{"formula": "SiMe3(NMe2) adsorbed on GaN(10-10), with one OH on each top Ga and one H on each top N", "case": "coverage 1.01 per nm², intact", "xc": "ωB97M-V//r²SCAN+rVV10", "remark": "not checked against measurements", "E_slab+ads − E_slab − E_ads,free [eV]": -0.80}
{"formula": "oxidation of the Al–N bond in the AlN cluster model Al(OH)2(H2O)-NH2 by Br2 in aqueous solution", "case": "3 further explicit waters, etchant at 1 mol/L, multistep oxidation", "xc": "LC-ωPBE-D3(BJ)/SMD//B3LYP-D4", "remark": "this method missed its lab check; the change with temperature is unreliable; the metal has fewer neighbors than in many solids, so may react far more easily than its film; the metal may hold too few waters; ωB97M-V's barriers on metals are below measured ones", "log10 of the Eyring rate constant per bond (s⁻¹) at 80 °C and 1 M etchant": -3.6}
{"formula": "I abstraction from adsorbed SiIN(C(CH3)(NCH3))(CH3), giving SiN(C(CH3)(NCH3))(CH3)* and I*, on Ni/Si-terminated NiSi(010) (axes b < a < c)", "xc": "rev-vdW-DF2", "remark": "this method missed its lab check", "barrier height from the adsorbed reactant to the transition state [eV]": 0.05}
{"formula": "amorphous indium zinc oxide with an atomic In:Zn ratio of 1:1", "case": "O atom (bonded to 1 In and 3 Zn; 3.10 Å from the defect) at an O vacancy with one H 2.3 Å away (charge -1; as H on metal; the missing O was bonded to 1 In and 3 Zn; the metals nearest to the vacant site are In at 1.5 Å, Zn at 1.7 Å, Zn at 1.9 Å, Zn at 2.4 Å and Zn at 3.4 Å)", "xc": "r2SCAN", "remark": "such values missed their lab check; a learned potential made the glass; it may ionize in a larger cell; metals trap two of the electrons, and in HSE06 such forms are almost never as stable as charge +1", "oxygen-17 quadrupolar coupling C_Q [MHz]": -2.36, "EFG tensor asymmetry": 0.67}
{"formula": "the aqueous cleavage of the Ge-Si bond of GeHF2-SiH3 (a cluster model of SiGe) by HF", "case": "3 further explicit waters, etchant at 1 mol/L, direct path with no adduct", "xc": "ωB97M-V/SMD//B3LYP-D4", "remark": "this method missed its lab check", "G_rel of the product complex (25 °C, reference: infinitely separated reactants) [kJ mol⁻¹]": -3.3}
{"formula": "a-Al3O3N", "case": "one N2 molecule, at one cell's lowest site, centred 2.08 Å from the nearest atom of the undisturbed glass, closest contact N to O 2.34 Å", "xc": "r²SCAN on r²SCAN+rVV10 geometries", "remark": "not checked against measurements; a learned potential made the glass; for the intact gas, which may also react with the glass", "insertion energy (from the gas phase, negative when bound) [eV]": 2.11}
{"formula": "borosilicate glass with 4 B per 15 Si and one extra Mg atom", "case": "charge +2, mean over cells", "xc": "DD-PBE0 on r²SCAN geometries", "remark": "not checked against measurements; the glass is a bond-switching model", "energy barrier to migrate 10 Å from the most stable site [eV]": 1.50}
{"formula": "palladium interstitial in amorphous MoN", "case": "relaxed from the largest voids, mean over sites", "xc": "PBEsol on r²SCAN geometries", "remark": "not checked against measurements; a learned potential made the glass; an estimate, as the glass settled further at some sites; the glass settled further at some sites", "solution energy relative to bulk Pd [eV]": 0.69}
{"formula": "Pd/Cu(111) (single adatom, B step, triangular microfacet)", "xc": "transition-state theory on r²SCAN+rVV10", "remark": "this method missed its lab check on barriers; only a scale, as the barrier is under 3 kT", "Γ_hop per path on the terrace at 25 °C [s⁻¹]": 3.6e+11, "Γ_hop per path on the terrace at 100 °C [s⁻¹]": 5e+11, "Γ_hop per path on the terrace at 250 °C [s⁻¹]": 7.2e+11, "Γ_hop per path on the terrace at 400 °C [s⁻¹]": 8.8e+11}
{"formula": "BN", "sg": "F-43m, No. 216", "case": "K_i migration, path: the lowest for long-range travel, charge +1", "xc": "r2SCAN", "remark": "a rival form or path lies close; not checked against measurements", "pressure derivative of the migration barrier, dE_m/dP [Å3]": 2.2, "dE_m/dε for in-plane biaxial strain, (001) plane (ε > 0 in tension, min. over orientations) [meV/%]": -118, "biaxial strain sensitivity of the activation energy for migration, (001) plane, tension positive, signed maximum over orientations [meV/%]": -19, "lower limit over orientations of the slope of hopping barrier versus tensile strain, uniaxial loading along [110] [meV/%]": -266, "upper limit over orientations of the slope of hopping barrier versus tensile strain, uniaxial loading along [110] [meV/%]": 180}
{"formula": "Ge-Ge bond oxidation of Ge(GeH3)2(OH)-GeH3 (germanium cluster model) by H2O2 with HCl in aqueous solution", "case": "3 further explicit waters, etchant at 1 mol/L, its parts already together, one-step oxidation", "xc": "ωB97M-V/C-PCM//B3LYP-D4", "remark": "this method missed its lab check; ωB97M-V's barriers for Ge and SiGe are far above those from measured etch rates", "Gibbs free energy of activation ΔG‡ at 25 °C for the greatest climb from the reactants or any previously reached minimum [kJ mol⁻¹]": 127.5, "log10 of the Eyring rate constant per bond (s⁻¹) at 25 °C and 1 M preassociated etchant": -9.5}
{"formula": "GaN(000-1) with adsorbed H", "case": "neutral Ge atom on Ga's site, H on three top atoms in four, 1.05 nm² cell", "xc": "r²SCAN+rVV10", "remark": "this method missed its lab check; the polar slab has an unscreened field", "segregation energy from the sixth to the fourth atomic layer, negative if favourable [eV]": -0.02}
{"formula": "amorphous Si3N4 with 4.3 F and 4.3 NH per nm²", "case": "W atom (bonded to 6 F, and to N of the surface) of intact adsorbed WF6, coverage 0.86 per nm²", "xc": "r²SCAN ΔSCF on r²SCAN+rVV10 geometries", "remark": "not checked against measurements; one small patch, and a learned potential made the glass; the surface is metastable, as it has a lower form; at best metastable, as a reacted form is lower; less sure for a transition metal in a compound", "W 4f7/2 binding-energy shift excluding final-state relaxation, relative to W coordinated to 6 F in gaseous WF6 [eV]": -1.38}
{"formula": "GeO2 on Ge(001)", "case": "interstitial H (charge +1; 4.1 Å into the Ge from the interface; nearest its centre are H at 0.0 Å, Ge at 1.7 Å and Ge at 1.7 Å) in a stack", "xc": "PBEsol on HSE06 geometries", "remark": "atoms' shifts narrowly missed their lab check; one small model of the interface", "defect-induced Ge 2p core-level binding energy shift (initial-state approximation, mean of 2 atoms at 1.7 Å from the defect centre) [eV]": 0.63, "Ge 2p ΔBE due to the defect (initial state, single atom, r = 3.1 Å from the defect centre) [eV]": 0.29, "defect-induced Ge 2p core-level binding energy shift (initial-state approximation, mean of 3 atoms at 3.2 Å from the defect centre) [eV]": 0.28, "Ge 2p ΔBE due to the defect (initial state, single atom, r = 3.3 Å from the defect centre) [eV]": 0.28, "Ge 2p ΔBE due to the defect (initial state, single atom, r = 3.4 Å from the defect centre) [eV]": 0.29, "defect-induced Ge 2p core-level binding energy shift (initial-state approximation, mean of 3 atoms at 4.0 Å from the defect centre) [eV]": 0.24}
{"formula": "InGaZnO4", "sg": "P2/m, No. 10", "case": "tin on the indium site next to lithium on the zinc site, with its cations ordered, on the In site with 6 O neighbours at a mean 2.19 Å, net spin 1 μB at charge +1 and 0 μB at charge 0, in a metastable form at charge +1", "xc": "HSE06", "remark": "the pair isn't bound at some charges; the carrier changes its orbital on the way; from an extrapolated curve; such barriers missed their lab check, and real ones can be far lower", "Marcus activation energy for electron capture by the defect in charge state +1 [eV]": 0.77, "classical activation energy for hole capture at charge 0, from the CC diagram [eV]": 0.14, "Marcus barrier for hole capture in charge state 0 [eV]": 0.16}
{"formula": "reaction CO* → C* + O* on Si-terminated TaSi2(10-12) precovered with 5.9 O per nm²", "case": "1.53 nm² cell", "xc": "rev-vdW-DF2", "remark": "not checked against measurements; the surface itself rearranges", "reaction energy with each species adsorbed separately [eV]": -1.54}
{"formula": "amorphous Ga-Zn oxide (Ga:Zn = 2:1)", "case": "O atom (bonded to 2 Ga and 1 Zn; 2.68 Å from the defect) at an O vacancy with two H 3.4 and 5.8 Å away (charge +2; as one H on metal and a hydroxyl; the missing O was bonded to 2 Ga and 1 Zn; the metals nearest to the vacant site are Ga at 1.7 Å, Ga at 2.0 Å, Zn at 2.2 Å, Ga at 3.3 Å and Zn at 3.4 Å)", "xc": "r2SCAN", "remark": "not checked against measurements; a learned potential made the glass; includes a lasting rearrangement of the glass; without the cell's charged background, about 0.2 eV higher per unit of positive charge; with the core hole its sign may differ", "O 1s binding energy shift in the initial-state approximation, relative to the O mean in the pristine film [eV]": 0.22, "initial-state ΔBE(O 1s) vs. the same atom without the defect [eV]": 0.11}
{"formula": "non-crystalline In–Ga–Zn oxide with [In]:[Ga]:[Zn] = 3:2:1", "case": "O atom (neighbours Ga at 1.82 Å (which has 4 O), In at 2.11 Å (6 O), In at 2.22 Å (6 O)), defect-free, quenched sample 7, 1 eV broadening, energy scale calibrated to ZnO's measured peak", "xc": "LAK with a full core hole on r²SCAN geometries", "remark": "such values missed their lab check; a learned potential made the glass", "O K-edge absorption onset at a cross section of 0.25 Mb [eV]": 531.66, "center of gravity of the O K-edge absorption from 528 to 548 eV [eV]": 538.34, "photon energy of the 1st of 3 absorption maxima at the oxygen K edge [eV]": 533.2, "O K-edge NEXAFS peak energy (2nd peak out of 3) [eV]": 537.6, "position of the 3rd of 3 oxygen K-edge X-ray absorption peaks [eV]": 545.5}
{"formula": "gas-phase oxidative-addition pathway from Ir(CH2CHCH2)(CO)2 + H2O to IrH(CH2CHCH2)(OH)(CO)2", "xc": "transition-state theory with Eckart tunneling on CCSD(T)//ωB97X-D3(BJ)", "remark": "the same calculation in ωB97M-V missed its lab check on rates; may be far slower at low pressure; its basis overbinds saddles with such heavy atoms, so the barrier is probably too low", "log₁₀[k_∞(100 °C)/(cm³ molec⁻¹ s⁻¹)]": -33.5, "log₁₀[k_∞(200 °C)/(cm³ molec⁻¹ s⁻¹)]": -29.4, "log₁₀[k_∞(300 °C)/(cm³ molec⁻¹ s⁻¹)]": -26.6, "log₁₀[k_∞(400 °C)/(cm³ molec⁻¹ s⁻¹)]": -24.6}
{"formula": "B at the [1-10] Σ11 (332) symmetric tilt grain boundary in bcc W", "case": "most stable site, one solute atom per 0.94 nm²", "xc": "r2SCAN", "minimum B-W distance from the solute [angstrom]": 2.16, "B solute charge from Bader analysis [e]": -1.13, "Voronoi volume of the B solute [Å3]": 11.3}
{"formula": "the reaction CH4* → CH3* + H* on Ru/Si-terminated CsCl-type RuSi(110) precovered with 8.2 CH3 per nm²", "case": "0.97 nm² cell", "xc": "harmonic transition-state theory on r²SCAN+rVV10//rev-vdW-DF2", "remark": "the same calculation in rev-vdW-DF2 missed its lab check on clean surfaces' barriers; the surface itself rearranges; the barrier may be too high, as the path starts above the reactants' lowest state; the layer rearranges into a higher form than its reference, and a lower one may exist", "log10 of the rate constant of the forward reaction in s⁻¹ at 200 °C": -9.5, "log10 of the rate constant of the forward reaction in s⁻¹ at 300 °C": -6.1, "log10 of the rate constant of the forward reaction in s⁻¹ at 400 °C": -3.8}
{"formula": "a Ge vacancy near the interface of SiO2 on Si0.75Ge0.25(110) strained to Si", "case": "6.8 Å into the Si0.75Ge0.25 from interface 1, at a site bonded to 1 Ge + 3 Si", "xc": "TASK", "remark": "one site in one model; a nearby site is lower; a lower state of another sort isn't counted; not converged with the cell's size; the same calculation in HSE06 missed its lab check", "U_eff = E(q+1) + E(q−1) − 2E(q) at q = 0 [eV]": 0.79}
{"formula": "zinc-blende GaP", "sg": "F-43m", "case": "Si on Ga's site next to Si on Ga's site, in its lowest form at each charge", "xc": "DD-r²SCAN", "remark": "the pair may not be bound; not checked against measurements", "lowest eigenvalue of the elastic dipole tensor in charge state +2, with the Fermi level at the VBM (positive for lattice expansion) [eV]": -2.9, "intermediate principal value of the force dipole tensor (elastic dipole, positive for dilation of the crystal) in the +2 charge state, E_F at the valence band top [eV]": -2.7, "elastic dipole tensor, max. principal value (q = +2, E_F at VBM, > 0 for expansion) [eV]": -2.4}
{"formula": "Ni2Si", "sg": "Pnma, No. 62", "case": "Co2Si-type structure, axes b < a < c, in tension along [100], other stresses relaxed", "xc": "PBEsol", "σ_true (tension, ε = 8.8%) [GPa]": 5.82, "σ_true (tension, ε = 10%) [GPa]": 5.52}
{"formula": "monoclinic Ga2O3", "case": "calcium on the gallium site, charge +1, spin 1, on the Ga site with 6 O at a mean 2.00 Å, about C1 symmetry, nucleus: Ca with 6 O at 2.16 to 2.31 Å, part of the defect, 2.31 Å from the atom with the most spin", "xc": "HSE06", "remark": "the isotropic part lacks core polarization", "smallest-magnitude principal value of the ⁴³Ca hyperfine tensor [MHz]": 0.97, "intermediate-magnitude principal value of the ⁴³Ca hyperfine tensor [MHz]": 1.86, "largest-magnitude principal value of the ⁴³Ca hyperfine tensor [MHz]": 2.07}
{"formula": "CH2C(CH2)N* → CH2C(CH)N* + H* on η2-CuAl(001) (Al/Cu-terminated, axis convention b < c < a)", "xc": "harmonic transition-state theory on optB88-vdW//rev-vdW-DF2", "remark": "the same calculation in rev-vdW-DF2 missed its lab check on barriers; the surface itself rearranges", "log10 of the reverse rate constant in s⁻¹ at 300 °C, per site at unit coverages": 4.4}
{"formula": "bare Co(0001)", "case": "band of the C-H stretch of CH bonded to two C and Co (2 modes per cell) at the reacting site after the step aniline → NHPh* + H* (aniline dissociates at a bond to H), 0.8 nm² cell", "xc": "r²SCAN+rVV10", "remark": "such values missed their lab check in r2SCAN+rVV10; the product may have lower forms", "harmonic band position averaged over modes with intensities as weights [cm-1]": 3159, "anharmonic wavenumber estimated from a Morse potential [cm-1]": 3028, "harmonic band position after H → D exchange [cm-1]": 2332}
{"formula": "single Ga adatom on the Pt(100) surface", "xc": "transition-state theory on PBEsol with r²SCAN+rVV10's prefactor", "remark": "the same calculation in r2SCAN+rVV10 missed its lab check on barriers", "jump rate per path along the easiest diffusion direction at 25 °C [s⁻¹]": 6.3e-05, "jump rate per path along the easiest diffusion direction at 100 °C [s⁻¹]": 0.16, "jump rate per path along the easiest diffusion direction at 250 °C [s⁻¹]": 1300, "jump rate per path along the easiest diffusion direction at 400 °C [s⁻¹]": 180000}
{"formula": "cathodic half-reaction [Cr(NH3)(H2O)5]³⁺ + e⁻ → [Cr(NH3)(H2O)5]²⁺ in aqueous medium", "xc": "ωB97M-V/C-PCM//B3LYP-D4 with no outer waters and a literature proton hydration energy", "remark": "the same calculation in ωB97M-V/SMD missed its lab check", "standard reduction potential E° versus the standard hydrogen electrode [V]": 0.97}
{"formula": "IrO2", "sg": "P4_2/mnm, No. 136", "case": "one extra Sb atom, having taken the site of one Ir, which it pushed off", "xc": "r2SCAN", "QTAIM atomic charge q(Sb) [e]": 3.05, "μ(Sb) [Bohr magnetons]": 0, "V_rel [Å3]": 15.1, "minimum Sb-O distance [angstrom]": 1.97}
{"formula": "reaction Ru(cymene)(tmm)* + O* → Ru(cyclo[C(CH(CH3)2)CHCHC(CH2)CHCH])(tmm)* + OH* on Ru(0001) precovered with 5.0 O per nm²", "case": "1.59 nm² cell, cymene: p-cymene, tmm: trimethylenemethane", "xc": "RPBE//rev-vdW-DF2", "energy barrier measured from the isolated adsorbed reactants [eV]": 1.19}
{"formula": "non-crystalline In–Ga–Zn oxide with [In]:[Ga]:[Zn] = 1:4:1", "case": "Ga atom (bonded to 4 O; 3.56 Å from the defect) at an O vacancy (charge +2; the missing O was bonded to 3 In and 1 Ga; nearest metals In at 2.4 Å, In at 2.5 Å, In at 2.5 Å, Ga at 2.5 Å and Ga at 3.2 Å)", "xc": "r2SCAN", "remark": "not checked against measurements; a learned potential made the glass; includes a lasting rearrangement of the glass; without the cell's charged background, about 0.2 eV higher per unit of positive charge; with the core hole its sign may differ", "Ga 1s binding energy shift in the initial-state approximation, relative to the Ga mean in the pristine film [eV]": 0.41, "initial-state ΔBE(Ga 1s) vs. the same atom without the defect [eV]": -0.08}